Crystal; Symmetry; Case; Functional; Remark; Zero-field splitting D (spin-spin part only) [MHz]; Size of the zero-field splitting E (spin-spin part only) [MHz]
cubic diamond (C); -; V_C, q = -1, S = 3/2, approximately T_d symmetry; r²SCAN on HSE06 geometries; "such values missed their lab check; not corrected for spin contamination; values under 150 MHz may be the supercell's"; 0.00; 0.00
alpha-quartz SiO2; -; Mg_Si–N_O, net charge +1, spin quantum number 1, approx. C1 local symmetry; r²SCAN on HSE06 geometries; "such values missed their lab check; not corrected for spin contamination"; 41167; 349
Si; -; Mg_Si, defect charge 0, total spin 1, approximate point group C3v; HSE06; "such values missed their lab check; not corrected for spin contamination"; 513; 0.00
4H-SiC; -; V_Si, 4H, charge state -1, S = 3/2, hexagonal Si site, approximately C_3v symmetry; PBEsol on HSE06 geometries; "such values missed their lab check; not corrected for spin contamination; values under 150 MHz may be the supercell's"; 25; 0.00
InGaZnO4; P2/m; N_O, Ga and Zn arranged in rows, +1 charge state, total spin 1, oxygen site bonded to 2 Ga and 2 Zn at 1.99 Å on average, symmetry close to Cs; DD-PBE0 on HSE06 geometries; "such values missed their lab check; this charge is never the stable one; not corrected for spin contamination"; 36472; 783
GaP; -; V_Ga, q = 0, S = 3/2, approximately T_d symmetry; HSE06; "such values missed their lab check; not corrected for spin contamination; values under 150 MHz may be the supercell's"; 0.00; 0.00
beta-Si3N4; P63/m; B on Si's site next to C on Si's site, charge +1, spin 1, about Cs symmetry; PBEsol on HSE06 geometries; "such values missed their lab check; not corrected for spin contamination"; 29592; 192
MgO; -; C_O, q = 0, S = 1, approximate D_3d symmetry; r²SCAN on HSE06 geometries; "such values missed their lab check; not corrected for spin contamination"; 21530; 0.00
AlN; -; N_i, +1 charge state, spin-1, near-Cs symmetry; r²SCAN on HSE06 geometries; "such values missed their lab check; not corrected for spin contamination; values under 150 MHz may be the supercell's"; 19430; 2
GaN; -; Al_Ga–N_i, +1 charge state, spin-1, near-Cs symmetry; r²SCAN on HSE06 geometries; "such values missed their lab check; not corrected for spin contamination; values under 150 MHz may be the supercell's"; 18147; 9